Calculated properties

rev-vdW-DF2 run on Sn3PtS8 in P2/m, no. 10, isolated sheet, number of layers: 1 finished: theoretical band gap = 1.52 eV